Crystal & System & Theory & Remark & Thermodynamic threshold (T = 0 K) [eV] \\
\hline
the gas-phase dissociative electron attachment e⁻ + AsPhCl2 → AsCl2 + Ph⁻ & - & r2SCAN-D4//ωB97X-D3(BJ) & not checked against measurements & 2.00 \\
dissociative attachment process e + BiOCl → O + BiCl⁻ in the gas phase & - & B2GP-PLYP-D3(BJ)//ωB97X-D3(BJ) & not checked against measurements & 1.91 \\
gas-phase dissociative ionization e⁻ + CH2(SiMe3)2 → (CH3)3SiCH2Si(CH2)(CH3)2⁺ (rearranged) + H + 2 e⁻ & parent molecule: bis(trimethylsilyl)methane & CCSD(T)//ωB97X-D3(BJ) & not checked against measurements & 10.22 \\
gas-phase negative ion formation via e⁻ + W(O)H → WO + H⁻ & - & r2SCAN-D4//ωB97X-D3(BJ) & not checked against measurements; a ground state's spin is unsure & 2.41 \\
ionizing collision of an electron with a free LiI molecule yielding Li + I⁺ + 2e & - & r2SCAN-D4//ωB97X-D3(BJ) & not checked against measurements & 13.85 \\
reaction Ru(CO)$_3$(thf)(g) + e⁻ → Ru(CO)$_3$⁻(g) + THF(g) & thf: tetrahydrofuran & B2GP-PLYP-D3(BJ)//ωB97X-D3(BJ) & not checked against measurements & -0.54 \\
the gas-phase dissociative electron attachment e⁻ + In(CF3)2 → In(CF3)⁻ + CF3 & - & B2GP-PLYP-D3(BJ)//ωB97X-D3(BJ) & not checked against measurements & 0.00 \\
the gas-phase dissociative ionization e⁻ + ZrOBr2 → ZrBr2⁺ + O + 2 e⁻ & - & B2GP-PLYP-D3(BJ)//ωB97X-D3(BJ) & not checked against measurements & 14.83 \\
e + HfF$_2$(NH$_2$) → F + HfF(NH$_2$)+ + 2e (dissociative ionization, gas phase) & - & CCSD(T)//ωB97X-D3(BJ) & not checked against measurements & 13.70 \\
gas-phase dissociative electron attachment e⁻ + InH2(NHtBu) → InH2 + NHtBu⁻ & - & ωB97M-V//ωB97X-D3(BJ) & not checked against measurements & 2.30 \\
dissociative attachment process e + InCl$_2$(OCH$_2$CF$_3$) → Cl + InCl(OCH$_2$CF$_3$)⁻ in the gas phase & - & B2GP-PLYP-D3(BJ)//ωB97X-D3(BJ) & not checked against measurements & 0.28 \\
gas-phase ion-pair formation e⁻ + BCl(OEt) → B(OEt)⁺ + Cl⁻ + e⁻ & - & CCSD(T)//ωB97X-D3(BJ) & not checked against measurements & 8.35 \\
e + BH$_3$(AsH$_3$) → H + BH$_2$(AsH$_3$)+ + 2e (dissociative ionization, gas phase) & - & r2SCAN-D4//ωB97X-D3(BJ) & not checked against measurements & 10.62 \\
reaction W(CO)(PH$_3$)(g) + e⁻ → W(CO)(g) + PH$_3$⁺(g) + 2e⁻ & - & B2GP-PLYP-D3(BJ)//ωB97X-D3(BJ) & not checked against measurements; a ground state's spin is unsure & 11.51 \\
gas-phase dissociative electron attachment e⁻ + Nb(NtBu)Br3 → Nb(NtBu)Br2⁻ + Br & - & B2GP-PLYP-D3(BJ)//ωB97X-D3(BJ) & not checked against measurements & 2.51 \\
gas-phase dissociative electron attachment e⁻ + SiMeI3 → SiI3 + CH3⁻ & - & r2SCAN-D4//ωB97X-D3(BJ) & not checked against measurements & 3.41 \\
the gas-phase dissociative ionization e⁻ + B(vinyl)3 → B(vinyl)2 + C2H3⁺ + 2 e⁻ & - & CCSD(T)//ωB97X-D3(BJ) & not checked against measurements & 13.33 \\
dissociative attachment process e + GaFBr$_2$ → Br + GaFBr⁻ in the gas phase & - & CCSD(T)//ωB97X-D3(BJ) & not checked against measurements & 0.48 \\
gas-phase ion-pair dissociation e⁻ + SiHFCl$_2$ → SiHCl$_2$⁺ + F⁻ + e⁻ & - & CCSD(T)//ωB97X-D3(BJ) & not checked against measurements & 11.13 \\
gas-phase dissociative electron attachment e⁻ + NiCl2(SMe2) → NiCl(SMe2) + Cl⁻ & - & r2SCAN-D4//ωB97X-D3(BJ) & not checked against measurements & -0.13 \\
the gas-phase ion-pair formation e⁻ + B(vinyl)Cl2 → BCl2⁺ + C2H3⁻ + e⁻ & - & CCSD(T)//ωB97X-D3(BJ) & not checked against measurements & 11.64 \\
gas-phase dissociative ionization e⁻ + ZnMe(SiCl3) → Zn(SiCl3) + CH3⁺ + 2 e⁻ & - & ωB97M-V//ωB97X-D3(BJ) & not checked against measurements & 12.80 \\
gas-phase dissociative electron attachment e⁻ + MoCl(OEt) → MoCl + OEt⁻ & - & PBE0-D3(BJ)//ωB97X-D3(BJ) & not checked against measurements & 1.95 \\
gas-phase dissociative electron attachment e⁻ + SnH2(NMe3) → SnH(NMe3)⁻ (as loosely held pieces) + H & - & ωB97M-V//ωB97X-D3(BJ) & not checked against measurements & 2.37 \\